Simulation summary

Fe$_{6}$InSb (#123), +2.4% biaxial strain in the (001) plane by PBEsol → strain normal to the (001) plane -3.487 %
ordered In$_{1.5}$Ga$_{0.5}$S$_{2}$Te (#8) by r2SCAN → volume 29.7 Å³ per atom
Pb$_{2}$Cu$_{2}$ZnO$_{2}$S$_{2}$ (#139) by PBEsol → hole mass (harmonic mean over directions) 0.723 m_e, shear modulus (Hill average) 36.36 GPa, Young's modulus (Hill average) 96.66 GPa, elastic constant C11 170.1 GPa, elastic constant C12 98.43 GPa
Pb$_{3}$CdSe$_{2}$Te$_{2}$ (#166), +1.5% biaxial strain in the (11-20) plane by r2SCAN → hole mass (harmonic mean over directions) 0.359 m_e, energy relative to the unstrained cell 2.486 meV/atom, mean in-plane stress, positive in tension 0.903 GPa
rhombohedral graphite (carbon) (#166), -1.2% uniaxial strain along [1-100] by LDA (remark: doubtful: the cells may differ in a second way, such as a distortion that only some of them made, so their differences needn't come from the stated change) → energy relative to the unstrained cell 4.069 meV/atom, uniaxial stress, positive in tension -10.50 GPa
Y$_{2}$Cr$_{2}$Si$_{3}$ (#12) by r2SCAN → density of states within about 0.2 eV of the Fermi level 0.606 states/eV per atom
WMo2ReS8, nanosheet, +2% uniaxial strain along a shortest lattice vector by PET-MAD-S 1.6 (machine-learned potential) → energy relative to the unstrained cell 4.217 meV/atom, uniaxial stress, positive in tension 2.238 N/m
CuAl2-type Ta$_{2}$Ni by PBEsol → density of states within about 0.2 eV of the Fermi level 0.977 states/eV per atom
CsMg2Be2As3 (Pmmm) by SevenNet-l3i5 (machine-learned potential) (remark: without LO-TO splitting) → highest zone-center phonon 356 cm⁻¹
W$_{2}$MoCo$_{3}$ (#25), -2.4% biaxial strain in the (010) plane by r2SCAN → volume 12.8 Å³ per atom
LaBiO4 (C2/c), +0.5% uniaxial strain along [010] by PBEsol → volume 14.7 Å³ per atom
PdAu$_{6}$Ga (#139) by HSE06 → density of states within about 0.2 eV of the Fermi level 0.247 states/eV per atom
rutile SnO2 (P42/mnm), -2.25% biaxial strain in the (100) plane by TASK → theoretical band gap 3.05 eV; vs measured: SnO2 (P42/mnm): band gap 3.7 eV (n-type)
Cu$_{7}$Fe (#139) by EAM (force field) → volume 11.8 Å³ per atom
RbNaMoF6 (P312) by PBEsol → elastic constant C44 11.27 GPa, Poisson's ratio (Hill average) 0.323, longitudinal speed of sound in a polycrystal 3.232 km/s, transverse speed of sound in a polycrystal 1.654 km/s, elastic Debye temperature 208.0 K
In$_{4}$P$_{2}$BiSb (#25) by LDA → theoretical band gap 0.00 eV